Q: What does r²SCAN give for Ba1 Ga1 K1 (space group P-3m1)?
A: The bulk modulus is 10 GPa.

Q: What does HSE06 give for SbO(PO4) (space group C2/c) (remark: without LO-TO splitting)?
A: The top optical phonon is 1139 cm-1.

Task: estimate the r²SCAN result for Ba1 Na1 Nb2 O6 (space group P4/mmm) (wavelength: 633, thickness: 10).
Answer: least plasma energy over polarisations 3.69 eV, ratio of the second-greatest to the greatest of the three principal plasma energies 0.97, width of the clear window above the lowest plasmon 2.30 eV, reflectance at 633 nm 0.00 %, plasmonic quality −ε1/ε2 at 633 nm 0.00 and lightness L* 20

Q: What does linear response in r2SCAN give for Al1 Ni3 Sc3 (space group Cmcm)?
A: The electron-phonon coupling λ is 0.30.

Q: What does a fit to the RPA's screening (on r2SCAN's bands) give for ordered Ga0.5Al0.5N (space group P3m1)?
A: The inverse range of the screening is 1.40 Å⁻¹.

Task: estimate the r2SCAN+D4 result for Ge1 Te1 (space group Cmcm).
Answer: density 5.33 g/cm³, energy above competing phases 48 meV/atom and states at Fermi level 0.18 per eV per atom
As measured, Ge1 Te1 (rhombohedral, low-temperature, R3m) has a density of 6.29 g/cm³ (x-ray density).

Q: What does HSE06 give for ordered CuTe0.5Se1.5 (space group Cc)?
A: The calculated band gap is 1.4 eV.

Task: estimate the r2SCAN+D4 result for Ce2PH4 (space group R-3m) (remark: the magnetic order is undecided).
Answer: largest atomic moment 0.51 μB, magnetisation 0.13 T, size of the spin polarisation at Fermi level 100 % and lead of parallel spins over the best other order 4 meV per magnetic atom